formula	symmetry	case	method	remark	workfunction ϕ [eV]
Al3Zr	I4/mmm, tetragonal	free-standing [110] NW (diameter 1.36 nm), Strukturbericht D0₂₃, 48 atoms per translational repeat, stoichiometry Al36Zr12	r2SCAN	this method missed its lab check on elements' work functions; magnetic here, unlike the bulk, perhaps spuriously	3.99